[WC] As1 Hg1 O1 Se1 in C2: CBM effective mass = 0.50 m_e
[N12-SX] Mg-La-Ag compound MgLaAg2 in Fm-3m: theoretical VBM–CBM gap = 0.00 eV
[HSE06] Al1 H1 Na1 P1 in P63mc, at a pressure of 5 GPa: theoretical VBM–CBM gap = 3.00 eV
[HSE06] Ga4AlBN6 in R3, at 4 GPa: theoretical min. direct gap = 4.235 eV
[HSE06] Ge1 Si3 Ta1 W1 in P4mm: ΔHf = -0.30 eV per atom
[GW (G₀W₀@HSE06)] Hg1 Mg2 S1 Te2 in Imm2: theoretical VBM–CBM gap = 2.24 eV
[HSE06] CaSnS2 (calcium tin sulfide) in P4/nmm, relaxed from the Pmn2_1 phase: average volume per atom = 24.1 A^3/atom
[CHGNet 0.3.0 (machine-learned potential)] Ge1 O4 Zr1 in I41/a, ε_biax = +4.5% in the (001) plane: elastic strain energy = 44.95 meV/atom, mean in-plane stress σ∥ (positive = tensile) = 13.63 GPa